Calculations on the reaction Ru(Me-amd)2(CO)2* → Ru(Me-amd)2(CO)* + CO* on Ru(0001) precovered with 5.7 CO per nm² (1.59 nm² cell, Me-amd: N,N'-dimethylacetamidinate) with r2SCAN+rVV10//rev-vdW-DF2 (remark: the same calculation in rev-vdW-DF2 missed its lab check on clean surfaces' barriers) yield an energy barrier for the surface reaction from the adsorbed initial state of 0.40 eV and an E$_a$,app (from the gas-phase reactant) of -4.87 eV. Calculations on the dissociation of adsorbed BF into adsorbed B and F on Rh(100) with rev-vdW-DF2 (remark: this method missed its lab check) yield an energy barrier for the surface reaction from the adsorbed initial state of 1.72 eV. With rev-vdW-DF2, we obtain for the reaction Si2H6* → SiH3SiH2* + H* on Si-terminated CoSi2(111) precovered with 2.7 Me-amd per nm² (1.49 nm² cell, Me-amd: N,N'-dimethylacetamidinate) (remark: this method missed its lab check on clean surfaces' barriers; the layer has a lower arrangement that the search missed) an energy barrier for the surface reaction from the adsorbed initial state of 0.83 eV and an E$_a$,app (from the gas-phase reactant) of 0.20 eV. Calculations on the reaction MoCp(CO)2(NO)* → Mo(CO)2(NO)* + (Cp)* on Mo(110) precovered with 11.4 O per nm² (1.75 nm² surface supercell) with rev-vdW-DF2 (remark: this method missed its lab check on clean surfaces' barriers; the layer rearranges into a higher form than its reference, and a lower one may exist; the layer has a lower arrangement that the search missed) yield an energy barrier for the surface reaction from the adsorbed initial state of 3.38 eV. With optB88-vdW//rev-vdW-DF2, we obtain for the reaction Ti(N(CH3)2)3(Cp)* → Ti(N(CH3)2)3* + (Cp)* on Si-terminated C54-TiSi2(111) precovered with 3.3 N(CH3)2 per nm² (1.82 nm² surface supercell) (remark: the same calculation in rev-vdW-DF2 missed its lab check on clean surfaces' barriers) an energy barrier for the surface reaction from the adsorbed initial state of 2.28 eV and an E$_a$,app (from the gas-phase reactant) of 1.32 eV. Calculations on the reaction Ru(CO)4* → Ru(CO)3* + CO* on Ru/Si-terminated CsCl-type RuSi(110) precovered with 16.5 Ru per nm² (0.97 nm² surface supercell) with RPBE//rev-vdW-DF2 (remark: the program warned about an electronic state; an adsorbed state may be short-lived; it may split as it lands; the top lies below the separated reactants or products) yield an energy barrier for the surface reaction from the adsorbed initial state of -0.04 eV. Calculations on the transfer of an hfac ligand from adsorbed IrO(hfac) to the Ir(100) surface to leave adsorbed IrO (hfac: hexafluoroacetylacetonate) with rev-vdW-DF2 (remark: this method missed its lab check; the saddle is mainly another motion than the bond's breaking) yield an energy barrier for the surface reaction from the adsorbed initial state of 0.43 eV. With optB88-vdW//rev-vdW-DF2, we obtain for the reaction Ta(CH3)3Cl2* → Ta(CH3)2Cl2* + CH3* on Al-terminated Al3Ta(110) precovered with 17.9 Ta per nm² (1.4 nm² cell) (remark: the same calculation in rev-vdW-DF2 missed its lab check on clean surfaces' barriers; it may split as it lands; DFT didn't follow the whole path; further bonds break past the saddle) an energy barrier for the surface reaction from the adsorbed initial state of 0.36 eV. With optB88-vdW//rev-vdW-DF2, we obtain for the surface dissociation step Hf(NH$_2$)I$_3$* + * → Hf(NH$_2$)I$_2$* + I* on Hf/N-terminated HfN(100) (remark: the same calculation in rev-vdW-DF2 missed its lab check) an energy barrier for the surface reaction from the adsorbed initial state of 0.62 eV. Calculations on H atom transfer from adsorbed CH$_3$CH(CH$_3$)NCH to the Al-terminated NiAl(100) surface, leaving CH$_3$C(CH$_3$)NCH* with optB88-vdW//rev-vdW-DF2 (remark: the same calculation in rev-vdW-DF2 missed its lab check) yield an energy barrier for the surface reaction from the adsorbed initial state of 1.05 eV. Calculations on the reaction NbBr5* → NbBr4* + Br* on Si-terminated NbSi2(10-12) precovered with 6.5 CH3 per nm² (1.53 nm² cell) with rev-vdW-DF2 (remark: this method missed its lab check on clean surfaces' barriers; the surface itself rearranges; includes a transfer of charge that depends on the cell, and is probably overstated; it may split as it lands; the barrier may be far too high, as the path may not begin at the reactant's lowest pose; the layer rearranges into a higher form than its reference, and a lower one may exist; may include a further rebuilding of the surface; only an estimate, as no saddle converged) yield an energy barrier for the surface reaction from the adsorbed initial state of 0.86 eV. Calculations on RuF(ads) → Ru(ads) + F(ads) on mixed Al/Ru-terminated RuAl(110) with rev-vdW-DF2 (remark: this method missed its lab check; the saddle has no imaginary mode on a rigid slab) yield an energy barrier for the surface reaction from the adsorbed initial state of 0.42 eV.